Computed values

[DFT (LDA)] Ag6SbAsO8 (P23): density of states within about 0.4 eV of the Fermi energy = 0.344 states/eV per atom, energy relative to the composition-weighted average of Ag3AsO4 and Ag3SbO4 in their P-43n forms = 5.659 meV atom⁻¹
[DFT (r2SCAN)] In2NAs (R3m), neutral interstitial hydrogen atom, -2% biaxial strain in the (0001) plane of the ordered structure, 28-atom supercell: density of states within about 0.4 eV of the Fermi energy = 0.167 states/eV per atom